{"formula": "CaV2O6 (calcium metavanadate)", "sg": "C2/m, monoclinic", "xc": "HSE06 hybrid DFT", "E_f [eV per atom]": -2.70, "observed": "formation enthalpy = -2330 kJ/mol (298 K)"}
{"formula": "HfCuNiAl", "sg": "P63mc, hexagonal", "xc": "DFT (PBEsol)", "resistivity ρ at 300 K [uOhm cm]": 33.2}
{"formula": "Pb4MgS3Se2", "sg": "I4mm, tetragonal", "xc": "TASK", "harmonic mean of the directional hole effective masses [m₀]": 0.323}
{"formula": "PbCd2Te3", "sg": "Cc, monoclinic", "xc": "r2SCAN meta-GGA", "average volume per atom [Å^3/atom]": 38.4}
{"formula": "Sr2InSi", "sg": "C2", "xc": "HSE06 hybrid DFT", "D(E) averaged from about 0.4 eV below to about 0.4 eV above EF [states/eV per atom]": 0.296}
{"formula": "TaPtGa", "sg": "F-43m, cubic", "case": "+2% uniaxial strain along [110]", "xc": "r2SCAN meta-GGA", "energy difference ΔE with respect to the unstrained lattice [meV/atom]": 4.887, "longitudinal stress in uniaxial tension (+) or compression (−) [GPa]": 4.414}
{"formula": "L12 CrPt3", "sg": "Pm-3m, cubic", "xc": "PBEsol+DMFT", "largest long-lived d-shell local moment in the paramagnetic state [μ_B]": 3.528, "maximum short-time (τ = 0) d-shell moment [μ_B]": 3.770}
{"formula": "CsSr2SbO", "sg": "P4/mmm, tetragonal", "xc": "MACE-MPA-0 (machine-learned potential)", "remark": "without LO-TO splitting", "maximum zone-center phonon frequency (no LO-TO splitting) [1/cm]": 292}
{"formula": "MgCd3S4", "sg": "P3m1, trigonal", "xc": "DFT-LDA", "average volume per atom [Å^3/atom]": 23.4}
{"formula": "CSi4", "sg": "R-3m, rhombohedral", "xc": "r2SCAN meta-GGA", "D(E) averaged from about 0.2 eV below to about 0.2 eV above EF [states/eV per atom]": 0.113}
{"formula": "AlB2 (aluminum diboride)", "sg": "P6/mmm, hexagonal", "xc": "rSCAN", "D(E) averaged from about 0.4 eV below to about 0.4 eV above EF [states/eV per atom]": 0.117}
{"formula": "Hf2V2C3N", "sg": "Pmmm", "case": "on the lattice of Hf2Ta2C3N", "xc": "DFT (PBEsol)", "computed band gap [eV]": 0.00}
{"formula": "La5YSc2O12", "sg": "P1, triclinic", "xc": "HSE06 hybrid DFT", "mean bond length at the La site for 6-fold coordination [Å]": 2.424}
{"formula": "NbMoSi4", "sg": "C2/m, monoclinic", "xc": "r2SCAN meta-GGA", "mean bond length between the Nb site and its 10 nearest neighbours [Å]": 2.670}
{"formula": "Zr3Ag", "sg": "Pm-3n, cubic", "xc": "r2SCAN meta-GGA", "λep": 0.857, "conduction-electron mean free path at room temperature [nm]": 2.186}
{"formula": "Sc2Ni2Ge", "sg": "Immm, orthorhombic", "case": "+2% biaxial strain in the (010) plane", "xc": "r2SCAN+rVV10", "average volume per atom [Å^3/atom]": 15.9}
{"formula": "MoSTe", "sg": "C2/m, monoclinic", "xc": "rVV10", "average volume per atom [Å^3/atom]": 22.5}
{"formula": "ZrTiNbN3", "sg": "P3m1", "xc": "r2SCAN meta-GGA", "cell parameter a [Å]": 3.122, "c-axis lattice parameter [Å]": 7.642, "density [g/cm³]": 7.053, "average nearest-neighbor distance [Å]": 2.186}
{"formula": "MgSi", "sg": "Cmcm, orthorhombic", "xc": "SevenNet-0 (machine-learned potential)", "average volume per atom [Å^3/atom]": 18.8}
{"formula": "In2Al2AsSb3", "sg": "Pmm2", "xc": "vdW-DF2", "average volume per atom [Å^3/atom]": 33.9}
{"formula": "In4P2AsSb", "sg": "P-4m2, tetragonal", "xc": "PET-OMAD-S (machine-learned potential)", "elastic modulus C44 [GPa]": 32.03, "Poisson's ratio νH in the Hill approximation": 0.307, "calculated Vickers hardness (empirical relation) [GPa]": 3.617, "polycrystalline P-wave velocity [km s⁻¹]": 4.034, "transverse sound velocity vt of the polycrystalline aggregate [km s⁻¹]": 2.130, "ΘD (elastic) [K]": 232.8}
{"formula": "CdSe", "sg": "R3m", "case": "-3% uniaxial strain along [1-100], other dimensions held", "xc": "Stillinger-Weber (force field)", "lowest zone-center optical phonon frequency (negative if imaginary) [1/cm]": 41.05}
{"formula": "SrAg2P2", "sg": "I4/mmm", "xc": "DFT (PBEsol)", "average volume per atom [Å^3/atom]": 19.3}
{"formula": "Ca3Cd2Cu2As4", "sg": "P-3m1, trigonal", "xc": "HSE06 hybrid DFT", "computed minimum direct band gap [eV]": 0.913, "harmonic mean of the directional hole effective masses [m₀]": 0.135}
{"formula": "RbBaCO3F", "sg": "P-6m2, hexagonal", "xc": "HISS+SOC", "computed minimum direct band gap [eV]": 6.620}
{"formula": "Pd4Se", "sg": "P-421c, tetragonal", "xc": "HSE06 hybrid DFT", "average volume per atom [Å^3/atom]": 15.7}
{"formula": "Mo2SSe2Te", "sg": "Pm", "case": "-2% biaxial strain in the (001) plane", "xc": "SevenNet-l3i5+D3(BJ) (machine-learned potential)", "average volume per atom [Å^3/atom]": 19.8}
{"formula": "Cs2NaLiSe2", "sg": "P-4m2, tetragonal", "xc": "DFT (PBEsol)", "direction-averaged optical dielectric constant": 4.367, "mean long-wavelength refractive index": 2.090, "birefringence (ne − no)": -0.035}
{"formula": "Tl2MgF4", "sg": "I4/mmm, tetragonal", "xc": "DFT-LDA", "E_f [eV per atom]": -2.60}
{"formula": "Mg2ZnO3", "sg": "Immm, orthorhombic", "xc": "mBJ", "computed band gap [eV]": 2.73}
{"formula": "CuNbO3", "sg": "C2/m", "case": "-1.5% biaxial strain in the (100) plane", "xc": "DFT (PBEsol)", "computed band gap [eV]": 1.14, "observed": "unstrained CuNbO3 (monoclinic, C2/m): band gap = 2.0 eV"}
{"formula": "In2NAs", "sg": "P3m1, trigonal", "case": "+3% biaxial strain in the (10-10) plane", "xc": "DFT (PBEsol)", "average volume per atom [Å^3/atom]": 21.9}